Computed values

DFT-r2SCAN gives Fe at the Cu Σ3 (111)[11̄0] symmetric tilt GB (fcc) (site of lowest segregation energy, one solute atom per 0.66 nm²) a shortest Fe-Cu distance from the solute of 2.53 Å, a Bader charge of the Fe solute of 0.43 e, a Hirshfeld magnetic moment of the Fe solute of 2.95 μB and a Voronoi volume of the Fe solute of 11.6 Å³.